Calculated properties

crystal; system; theory; remark; core-level O 1s binding-energy shift (relative to its element's mean in the defect-free film) [eV]
low-density amorphous InGaZnO4 (4.75 g/cm³); "O atom (of a hydroxyl; neighbours Ga at 1.92 Å (which has 4 O), In at 2.15 Å (5 O); H at 0.973 Å; 0.97 Å from the defect) at interstitial H (charge +1; as a hydroxyl; nearest metals Ga at 2.6 Å, In at 2.8 Å, Ga at 2.9 Å, Zn at 3.0 Å and Zn at 3.4 Å)"; LAK ΔSCF on r2SCAN geometries; "a learned potential made the glass; without the cell's charged background, about 0.2 eV higher per unit of positive charge"; 2.11